MgB₂TiO₆ [R-3], biaxial ε∥ = -1.6%, (11-20) plane / PBE / lattice constant c 14.53 Å / density 3.441 g/cm³ / mean distance to the nearest neighbour 1.514 Å / shortest distance from O to its first shell of neighbours 1.383 Å / longest distance from O to its first shell of neighbours 1.386 Å / strain normal to the (11-20) plane 0.813 %
Ti₃V₂Si₃ [P6₃/mcm], biaxial ε∥ = -1%, (10-10) plane / PBEsol / volume 14 Å³ per atom
Ti₃TaSi₃Ge [Pm] / PBE / mean distance from the Ta site to its 7 nearest neighbours 2.663 Å
In₅Sn [R32], biaxial ε∥ = -2%, (0001) plane / PBE+SOC (remark: doubtful) / energy relative to the unstrained cell 2.160 meV/atom
CsRbSnI₆ [F-43m] / optB88-vdW / volume 44 Å³ per atom
ordered Hf₀.₂₅Ti₀.₇₅O₂ [Pm], ε_biax = +2% in the (001) plane, all other strains zero / RPBE / calculated smallest direct gap 2.939 eV
Ni6In2BiSb [Pmm2] / WC / density of states within about 0.2 eV of the Fermi level 0.592 states/eV per atom
CdMnTe₂ [Cm] / mBJ / net magnetic moment 0.0 μB per atom